DFT results

crystal	symmetry	theory	plasma frequency [eV]	root mean square (RMS) electron velocity on the Fermi surface [×10⁵ m/s]	ρλ [×10⁻¹⁶ Ω m²]	ωp,min [eV]	maximum plasma energy ħω_p [eV]	ρλ product along the best axis [×10⁻¹⁶ Ω m²]
Y₂MnAlC	P4/mmm, #123	DFT (r2SCAN)	3.08	4.24	23.5	2.62	3.29	21.5